Calculated properties

Calculations on NaAgF2 (P21/m) (+1% uniaxial strain along [100]) with CHGNet 0.3.0 (machine-learned potential) yield an E_strained − E_unstrained of 0.171 meV atom⁻¹ and a uniaxial tensile stress (negative in compression) of 0.339 GPa.
Calculations on MgZn4Se3Te2 (R3m) ((0001) in-plane biaxial strain of -2%) with GGA-PBEsol yield an E_strained − E_unstrained of 6.805 meV atom⁻¹ and a mean in-plane stress (negative in compression) of -2.205 GPa.
With SevenNet-l3i5 (machine-learned potential), we obtain for Ta2Si3C5 (P3m1) (uniaxial [0001] strain of -2.25%) an E_strained − E_unstrained of 5.790 meV atom⁻¹ and a uniaxial tensile stress (negative in compression) of -6.822 GPa.
With rigid-ion Morse (force field), we obtain for BaSr2ZnSi2O8 (P-3m1) ((11-20) in-plane biaxial strain of -0.75%) an E_strained − E_unstrained of 0.946 meV atom⁻¹ and a mean in-plane stress (negative in compression) of -1.534 GPa.
With SCAN, we obtain for zinc blende gallium(III) arsenide (F-43m) (under uniaxial strain of +4.5% in the [001] direction, other dimensions fixed) an E_strained − E_unstrained of 17.06 meV atom⁻¹ and a uniaxial tensile stress (negative in compression) of 5.080 GPa.
Calculations on quicklime (P63/mmc) ((0001) biaxial strain, ε_∥ = +1.5%, ε_⊥ = 0) with GGA-PBEsol yield an E_strained − E_unstrained of 5.144 meV atom⁻¹ and a mean in-plane stress (negative in compression) of 3.954 GPa.
Calculations on Al5P4As (I-4m2) (under uniaxial strain of -3.6% in the [100] direction, other dimensions fixed) with GGA-PBEsol yield an E_strained − E_unstrained of 13.69 meV atom⁻¹ and a uniaxial tensile stress (negative in compression) of -5.885 GPa.
Calculations on LaAuSn (P63mc) ((0001) in-plane biaxial strain of +2%) with vdW-DF yield an E_strained − E_unstrained of 8.264 meV atom⁻¹ and a mean in-plane stress (negative in compression) of 2.291 GPa.
Calculations on BeZn3Te4 (P-4m2) ((100) in-plane biaxial strain of +1.2%) with GGA-PBEsol yield an E_strained − E_unstrained of 2.457 meV atom⁻¹ and a mean in-plane stress (negative in compression) of 1.231 GPa.
Calculations on 15R-silicon carbide ((11-20) in-plane biaxial strain of -0.8%) with vdW-DF-C09 yield an E_strained − E_unstrained of 2.302 meV atom⁻¹ and a mean in-plane stress (negative in compression) of -4.401 GPa.
With WC, we obtain for RuGa2 (Fddd) ((001) biaxial strain, ε_∥ = +2.25%, ε_⊥ = 0) an E_strained − E_unstrained of 15.26 meV atom⁻¹ and a mean in-plane stress (negative in compression) of 7.275 GPa.
Calculations on PdNiGe (P4/nmm) (uniaxial [110] strain of +1.5%) with PET-OMat-S (machine-learned potential) yield an E_strained − E_unstrained of 1.669 meV atom⁻¹ and a uniaxial tensile stress (negative in compression) of 2.527 GPa.
Calculations on pyrite-type magnesium peroxide ((001) biaxial strain, ε_∥ = -1.5%, ε_⊥ = 0) with GGA-PBEsol yield an E_strained − E_unstrained of 5.218 meV atom⁻¹ and a mean in-plane stress (negative in compression) of -5.482 GPa.
With r²SCAN, we obtain for CuAuSn (I4/mmm) (uniaxial [110] strain of +4.5%) (remark: doubtful) an E_strained − E_unstrained of 6.320 meV atom⁻¹.
Calculations on CsNaSeF6 (P312) ((0001) in-plane biaxial strain of -2%) with GGA-PBEsol yield an E_strained − E_unstrained of 1.958 meV atom⁻¹ and a mean in-plane stress (negative in compression) of -0.787 GPa.
With MS-B86bl, we obtain for orthorhombic potassium niobium oxide ((010) in-plane biaxial strain of -1.6%) an E_strained − E_unstrained of 6.686 meV atom⁻¹ and a mean in-plane stress (negative in compression) of -4.749 GPa.
With PBEsol+D3(BJ), we obtain for rhombohedral LAO (R-3c) ([1-100], [11-20] shear strain component = +1.5%) an E_strained − E_unstrained of 0.553 meV atom⁻¹ and a shearing stress of 1.406 GPa.
Calculations on Ge3Si6C (Cm) (uniaxial [001] strain of +3%) with GGA-PBEsol yield an E_strained − E_unstrained of 9.761 meV atom⁻¹ and a uniaxial tensile stress (negative in compression) of 5.551 GPa.
Calculations on In3Ga4P6As (R3m) ((0001) in-plane biaxial strain of +3%) with r²SCAN+D3(BJ) yield an E_strained − E_unstrained of 20.08 meV atom⁻¹ and a mean in-plane stress (negative in compression) of 4.516 GPa.
Calculations on alpha-PbO (P4/nmm) (-1.5% uniaxial strain along [001]) with LDA yield an E_strained − E_unstrained of 0.264 meV atom⁻¹ and a uniaxial tensile stress (negative in compression) of -0.309 GPa.
Calculations on GeSb2Se2Te2 (R-3m) (-1% biaxial strain in the (10-10) plane) with PET-OMat-S (machine-learned potential) yield an E_strained − E_unstrained of 1.106 meV atom⁻¹ and a mean in-plane stress (negative in compression) of -0.598 GPa.
With r²SCAN, we obtain for Ga2MoWO8F2 (P-4m2) (under uniaxial strain of +1.6% in the [100] direction, other dimensions fixed) an E_strained − E_unstrained of 2.400 meV atom⁻¹ and a uniaxial tensile stress (negative in compression) of 3.628 GPa.
With r²SCAN+D3(BJ)-ATM+SOC, we obtain for KLuSe2 (P-3m1) ((10-10) biaxial strain, ε_∥ = +2%, ε_⊥ = 0) an E_strained − E_unstrained of 6.865 meV atom⁻¹ and a mean in-plane stress (negative in compression) of 1.890 GPa.
With Tersoff (force field), we obtain for beta-beryllia (uniaxial [110] strain of +2%) an E_strained − E_unstrained of 2.450 meV atom⁻¹ and a uniaxial tensile stress (negative in compression) of 4.338 GPa.
Calculations on InGa5B2Sb8 (R3m) (uniaxial [11-20] strain of -1%) with GGA-PBEsol yield an E_strained − E_unstrained of 0.722 meV atom⁻¹ and a uniaxial tensile stress (negative in compression) of -0.880 GPa.
With MACE-MPA-0 (machine-learned potential), we obtain for MnPd2PtO6 (Cmmm) ((001) biaxial strain, ε_∥ = +1.5%, ε_⊥ = 0) an E_strained − E_unstrained of 6.111 meV atom⁻¹ and a mean in-plane stress (negative in compression) of 5.453 GPa.
Calculations on CuGa2AsS2 (I-4m2) (uniaxial [100] strain of -2%) with GGA-PBEsol yield an E_strained − E_unstrained of 2.765 meV atom⁻¹ and a uniaxial tensile stress (negative in compression) of -2.257 GPa.
Calculations on SiSn (P63mc) ((0001) in-plane biaxial strain of -1%) with LDA yield an E_strained − E_unstrained of 2.664 meV atom⁻¹ and a mean in-plane stress (negative in compression) of -1.667 GPa.
With r²SCAN, we obtain for trigonal silver dicyanamide (AgC2N3) ([0001], [11-20] shear strain component = +2.25%) an E_strained − E_unstrained of 0.064 meV atom⁻¹ and a shearing stress of 0.057 GPa.
With HISS, we obtain for MnNi5 (Cmmm) (+3.38% shear strain between [100] and [010]) (remark: doubtful) an E_strained − E_unstrained of -28.63 meV atom⁻¹ and a shearing stress of 0.186 GPa.
With Stillinger-Weber (force field), we obtain for wurtzite zinc(II) selenide ((11-20) in-plane biaxial strain of +1%) an E_strained − E_unstrained of 1.487 meV atom⁻¹ and a mean in-plane stress (negative in compression) of 1.045 GPa.
With r²SCAN, we obtain for chalcopyrite magnesium silicon arsenide ((100) in-plane biaxial strain of -0.8%) an E_strained − E_unstrained of 0.961 meV atom⁻¹ and a mean in-plane stress (negative in compression) of -0.814 GPa.